When the gas-phase reaction [AlH2(OiPr)]2 → 2 AlH2(OiPr) is calculated with a collision-limit estimate on PBE0-D3(BJ) (remark: not checked against measurements), the log₁₀ of the upper-bound high-pressure-limit rate coefficient in s⁻¹ at 200 °C is -7.4, the log₁₀ of the upper-bound high-pressure-limit rate coefficient in s⁻¹ at 300 °C is -2.5 and the log₁₀ of the upper-bound high-pressure-limit rate coefficient in s⁻¹ at 400 °C is 0.9. When a Si dangling bond (backed by three Si, a centre of the Pb family) with added H near the interface of SiO2 on fully strained Si0.75Ge0.25(110) (a_∥ = a_Si) (0.8 Å into the Si0.75Ge0.25 from interface 2) is calculated with r²SCAN (remark: one site in one model; a lower structure may be missing; the same calculation in HSE06 missed its lab check), the E_b(H) at constant q = 0 (vs. free H atom, E_b > 0 means bound) is 3.37 eV, the H BE w.r.t. isolated atom (Fermi level at Si0.75Ge0.25 VB maximum, positive = bound) is 3.37 eV, the binding energy relative to an isolated H atom with the Fermi level at midgap of Si0.75Ge0.25 (positive = bound) is 3.37 eV and the energy released on binding a free H atom with the Fermi level at the bottom of the Si0.75Ge0.25 conduction band is 3.37 eV. When the reaction N-SiH(NMe2)2* + NH2 → N-Si(NMe2)2* + NH3 (hydrogen abstraction by a radical; following N-H* + SiH(NMe2)3 → N-SiH(NMe2)2* + HNMe2; the grafted Si is bonded to one NH of the surface) on (0001) face of β-Si3N4 bearing 6.0 NH2 and 6.0 NH per 100 Å² (1.50 nm² cell) is calculated with r2SCAN+rVV10 (remark: no other adsorption site was searched), the zero-point correction to the adsorption energy of the unreacted molecule is 0.05 eV. We ran r2SCAN+rVV10 on the Cu monomer on Ta(110) with a quarter of the first-layer atoms replaced by Zr (remark: the slab's magnetism may be an artefact; the added element's arrangement is assumed) and found that its nearest-neighbour distance to Ta at the preferred adsorption site is 2.60 Å, its height h at the preferred adsorption site, above the top atom of the clean surface is 1.60 Å, its Bader charge in the ground-state adsorption site is -0.55 e and its absolute Hirshfeld spin moment of the adatom at its most stable site is 0.00 μB. When the [Pt(C2H7NO)(H2O)2]2+ cation in aqueous media (square planar, singlet, ligand bound by 1 alcohol OH and 1 amine N, protonated at coordinated alcohol O; ligand, in any protonation state: ethanolamine) is calculated with ωB97M-V/SMD//B3LYP-D4 with 12 explicit outer waters, the sum of IAO charges on the outer-shell water molecules is 0.57 e. We ran r2SCAN on HSE06 geometries on the Ru_Hf defect in monoclinic HfO2 (P2_1/c, #14) (charge -3, spin 1/2, about C1 symmetry, nucleus: O with 3 Hf at 2.04 to 2.20 Å and 1 Ru at 2.06 Å, 2.06 Å from the atom with the most spin) (remark: this charge is never the stable one) and found that its quadrupolar coupling constant χ of oxygen-17 is -1.52 MHz and its ∫(ρ↑ − ρ↓) dV over the atom's Voronoi cell is 0.004 electrons. We ran DD-RSH-CAM on the Ru_Ba defect in tetragonal BaTiO3 (remark: the perfect host is probably unstable at 0 K) and found that its nearest-neighbour distance d_NN of Ru (neighbour: O), charge +1 is 1.88 Å, its Ru dopant offset from the lattice site at q = +1 is 1.03 Å, its nearest-neighbour distance d_NN of Ru (neighbour: O), charge 0 is 1.97 Å, its Ru dopant offset from the lattice site at q = 0 is 1.03 Å, its nearest-neighbour distance d_NN of Ru (neighbour: O), charge -1 is 2.02 Å and its Ru dopant offset from the lattice site at q = -1 is 1.59 Å. When TiO2 in the rutile structure ((101) film strained 25% of the way to the lattice of SnO2, space group P1, the ideal rutile cell's axes) is calculated with PBEsol on r2SCAN+rVV10 geometries (remark: this method missed its lab check; its symmetry isn't settled), the optical relative permittivity parallel to a is 7.20, the ion-clamped dielectric constant along b is 7.21 and the c-axis electronic dielectric constant is 8.82. When the reaction step from Zn(C2H5)2* and MoF5* to Zn(C2H5)2F* and MoF4* on the Mo(110) facet is calculated with rev-vdW-DF2 (remark: this method missed its lab check; no saddle, as the path falls straight to the products; the top lies below the separated reactants or products), the E_a along the proposed path (from separately adsorbed reactants) is -0.05 eV. We ran HISS on nitrogen substituting for oxygen in amorphous indium gallium zinc oxide (In:Ga:Zn = 10:1:1) (at an O site originally bonded to In at 2.07 Å, In at 2.10 Å, In at 2.16 Å) (remark: a learned potential made the glass; not checked against measurements, and a related check on crystals missed; one site in one model) and found that its incorporation energy of ½N2 into the O vacancy (initial charge 0, final charge -1, Fermi energy at the CBM, negative if exothermic) is 1.00 eV and its incorporation energy of ½N2 into the O vacancy (initial charge +2, final charge -1, Fermi energy at the CBM, negative if exothermic) is 1.07 eV. We ran HSE06-D3//r2SCAN+rVV10 on GaEt3 adsorbed on Si(100)-(2×1), with one F on each dimer atom (coverage 0.85 per nm², reacted: split into GaC4H10F (with F from the surface, unbound) and C2H5 (on Si), 1 Ga-C bond opened) (remark: not checked against measurements; other products may be lower) and found that its E_ads for reactive adsorption from the gas phase (negative if exothermic) is -1.66 eV. When a surface Mg atom (bonded to 5 O; level with the surface's top heavy atom; one of 16 alike) of bare MgO(100) surface is calculated with HSE06 ΔSCF on r2SCAN+rVV10 geometries, the Mg 2p3/2 binding energy shift relative to the substrate peak is 0.77 eV. We ran DD-r2SCAN on the v_Zn-Li_Zn complex in ZnO (in its lowest form at each charge) (remark: not checked against measurements) and found that its defect relaxation volume in charge state -2 at E_F = E_VBM is -0.6 Å3, its ΔV_rel (q = -2, E_F = E_C) is -5.5 Å3, its formation energy shift per percent of tensile biaxial (001) strain, q = -2, at E_F = E_V is 6 meV/%, its rate of change of the formation energy with uniaxial-stress tensile strain along [100], q = -2, Fermi energy at the valence band edge, lowest value over orientations is -1 meV/% and its strain coefficient of the formation energy (tension positive) for uniaxial loading along [100] with free lateral relaxation, most positive over orientations, charge -2, Fermi level at E_V is 7 meV/%. When the reaction Si-C + H2O → Si-OH + H-C of one molecule with one Si-C bond in amorphous hydrogenated silicon carbide (a-SiC:H) containing 42 at.% hydrogen (Si40C44H60 model) (at one 1.88 Å bond picked as typical, with the attacked Si bonded to 4 C, and the leaving C to 2 H and 2 Si at angles of 107°, 108° and 111° to the bond) is calculated with r2SCAN+rVV10 (remark: barely checked against measurements; the glass is a bond-switching model; probably about 0.2 eV too low, to judge by coupled cluster on molecules), the transition-state energy relative to the gas-phase molecule and pristine glass is 2.50 eV and the E_act with respect to the molecule's most favorable state next to the bond is 2.94 eV. When dissociative ionization of gaseous HfOI2 into HfI2 + O⁺ + 2 e⁻ by electron impact is calculated with r2SCAN-D4//ωB97X-D3(BJ) (remark: not checked against measurements), the thermochemical threshold E_th(0 K) is 21.34 eV. When the ligand transfer F* + GaCl3 → Cl* + GaFCl2, which hands Cl to the added Al atom (originally bonded to 5 F) on α-AlF3(01-12) plus one AlF3 unit (1.92 nm² cell) is calculated with transition-state theory on HSE06-D3(BJ)//r2SCAN+rVV10 (remark: r2SCAN+rVV10 missed its lab check on barriers; a higher saddle may lie on the way; a lower path may exist; the barrier may be largely the molecule's release from another site; the products lie above the transition state), the lg(k/s⁻¹) at 150 °C, reactant already adsorbed is -10.0, the lg(k/s⁻¹) at 250 °C, reactant already adsorbed is -5.5 and the lg(k/s⁻¹) at 350 °C, reactant already adsorbed is -2.4. When an O atom (neighbours Ga at 1.89 Å (which has 4 O), Zn at 2.06 Å (4 O), In at 2.27 Å (4 O), In at 2.45 Å (5 O); 2.45 Å from the defect) at an O vacancy (charge +1; the missing O was bonded to 3 In and 1 Ga; nearest metals In at 1.5 Å, In at 2.1 Å, In at 2.4 Å, Ga at 2.8 Å and In at 3.6 Å) in amorphous InGaZnO4 (cooled at 270 K/ps) is calculated with r²SCAN (remark: a learned potential made the glass; this form is never the stable one in HSE06), the s-orbital spin population in the atom's PAW sphere is 0.006 electrons and the spin-up minus spin-down p occupancy of the atom's PAW sphere is 0.033 electrons. We ran RPBE//rev-vdW-DF2 on the Langmuir–Hinshelwood step acac(a) + H2O(a) → Hacac(a) + OH(a) over Co(0001) (Hacac: acetylacetone (enol), acac: acetylacetonate) (remark: not checked against measurements) and found that its reaction energy for separately adsorbed reactants and products is 0.20 eV. When the gas-phase reaction Al(CH3CH(CH2)CH3)2(Me-amd) → Al(CH3CH(CH2)CH3)(Me-amd)(CH2) + CH3CHCH3 (Me-amd: N,N'-dimethylacetamidinate) is calculated with r2SCAN-D4//PBE0-D3(BJ) (remark: not checked against measurements), the reaction enthalpy at 298 K is 303.0 kJ mol⁻¹. When Si at the Σ5 (210)[001] symmetric tilt grain boundary in fcc Ir (one solute atom per 0.83 nm²) is calculated with r²SCAN (remark: only its sign was checked against measurements; the fracture surfaces are metastable), the Δ(2γ_int) per solute atom in the Rice-Wang model, solute at its most stable site on either fracture surface (negative = embrittling) is -1.05 eV and the change in work of separation per unit area (solute at its most stable site on either fracture surface) is -0.20 J/m^2. We ran RPBE//rev-vdW-DF2 on the dissociation of adsorbed HCOOH into adsorbed HCOO and H on C-precovered Rh(111) (4.0 C atoms per nm²) (1.01 nm² cell) (remark: any barrier to entering the layer is left out) and found that its apparent activation energy relative to the gas-phase reactant is 0.66 eV. When bis(ethylcyclopentadienyl)ruthenium adsorbed on a full inhibitor layer of benzenethiol (bound by PhSH → C6H5S* + ½ H2; 2.8 per nm²), less one molecule per cell, on bare TiN(100) surface (1.78 nm² cell, gas at 10 Pa) is calculated with transition-state theory on optB88-vdW//r2SCAN+rVV10 (remark: not checked against measurements; its electronic state is in doubt; with estimated vibrations), the common logarithm of the fraction of sites occupied by the intact molecule at equilibrium at 250 °C, disregarding reactions is -4.8. We ran PBEsol on r2SCAN geometries on the Co_Mo defect in Mo2C (Pbcn, #60) and found that its Co site moment, m(Co) is 0.0 μB. We ran r2SCAN+rVV10 on the reaction Ge (second layer) + Si (top layer) → Ge (top layer) + Si (second layer) (direct exchange between the top two layers; the two bonded atoms swap places directly, with no adatom or vacancy to help) on clean Si(001)-2×1, strained by +1.5% in its plane (2.44 nm² cell) (remark: not checked against measurements; a bare dimer is flat rather than buckled in some state; a higher saddle may lie on the way; on this stretched face a flat dimer may be lower) and found that its activation energy is 1.80 eV and its activation energy of the reverse reaction is 2.11 eV. We ran PBE0-D3(BJ)//ωB97X-D3(BJ) on dissociative electron attachment to gas-phase IrO2Cl yielding O⁻ and IrOCl (remark: not checked against measurements) and found that its thermochemical threshold E_th(0 K) is 3.40 eV. When monoclinic (P21/c) HfO2 with Si on 6.25% of the cation sites (clamped to the polar phase's (111) plane at -2% biaxial strain, in its own lowest orientation, one quasi-random Hf30Si2O64 cell) is calculated with r²SCAN (remark: not checked against measurements; the monoclinic phase is strongly distorted), the one third of the trace of the static dielectric tensor at fixed strain is 20.7, the ε_zz(0) at fixed strain, z along the film normal, long axis ≈55° and twofold axis ≈55° from z, z within its acute angle is 19.3, the mean high-frequency relative permittivity is 4.47, the smallest principal value of ε_r^S (static) is 14.9, the intermediate principal clamped static permittivity ε^S is 20.6 and the maximum principal static dielectric constant, strain-clamped is 26.8. We ran r²SCAN on a Ga atom (neighbours O at 1.79, 1.83, 1.92 and 1.93 Å; nearest metal Zn at 2.93 Å; 2.41 Å from the defect) at interstitial H (charge +1; as a hydroxyl; nearest metals Ga at 2.4 Å, Zn at 2.5 Å, Zn at 2.6 Å, Ga at 2.8 Å and Zn at 3.1 Å) in amorphous oxide of Ga and Zn in the atomic ratio 1:2 (remark: such values missed their lab check; a learned potential made the glass) and found that its ⁷¹Ga C_Q is 21.6 MHz and its EFG asymmetry parameter η is 0.68. When gaseous WO2HBr is calculated with PBE0-D3(BJ), the molecular dipole moment is 2.37 D, the HOMO energy level is -9.49 eV, the calculated HOMO–LUMO gap is 6.04 eV, the ZPE correction to the electronic energy is 38.5 kJ mol⁻¹, the absolute entropy at 298 K (standard state) is 333 J/(mol K) and the harmonic vibrational frequency of the most intense IR band is 1029 cm^-1. When dissociative ionization of gaseous CF2I into CF2 + I⁺ + 2 e⁻ by electron impact is calculated with CCSD(T)//ωB97X-D3(BJ) (remark: not checked against measurements), the thermochemical threshold E_th(0 K) is 10.93 eV. We ran r²SCAN on Mg on Ga's site at the perfect screw dislocation in GaAs (F-43m) (Burgers vector 1/2⟨110⟩, line along ⟨110⟩, core structure: glide set, reconstructed with a double period, one defect per 16.0 Å of line) (remark: this method missed its lab check in Si) and found that its binding energy to the dislocation (positive = attractive) at a Fermi level 0.14 eV above the VBM is 0.58 eV and its binding energy to the dislocation (positive = attractive) at a Fermi level 0.79 eV above the VBM is 0.51 eV. When a Cl atom (bonded to Si; one of 4 alike) of intact adsorbed Si2Cl6 on pristine ruthenium (0001) substrate (coverage 0.99 per nm²) is calculated with r2SCAN on r2SCAN+rVV10 geometries (remark: at best metastable, as a reacted form is lower), the Bader atomic charge q(Cl) in the electronic ground state is -0.72 e and the max–min spread in initial-state Cl 2p3/2 chemical shifts among like atoms is 0.16 eV. When a single Ru_Si defect 5.3 Å beneath the Si-terminated ZrSi2(021) surface (axes c < a < b, Ru relaxes off the site) is calculated with rev-vdW-DF2, the vertical position of Ru above the clean surface's outermost atoms is -3.40 Å, the displacement Δr of Ru from its nominal lattice site is 1.89 Å, the Ru–Si nearest-neighbour distance is 2.27 Å, the Bader effective charge of Ru is -1.55 e and the maximum displacement of the host atoms is 0.31 Å.